Task: estimate the DFT (PBEsol) result for r-TiO2 (rutile phase) ((111) film, +0.5% epitaxial strain, C2 structure) (remark: not checked against measurements; its symmetry isn't settled).
Answer: strain energy relative to the stress-free cell 1.8 meV per formula unit and mean in-plane stress (positive if tensile) 1.8 GPa